Computed values

Task: estimate the r2SCAN result for Nb-doped Σ3 (112)[1-10] symmetric tilt grain boundary of fcc Rh (area per solute atom of 0.71 nm²) (remark: not checked against measurements).
Answer: E_seg^FS (substitutional site in bulk Rh → most stable site on either fracture surface, negative = bound) -0.27 eV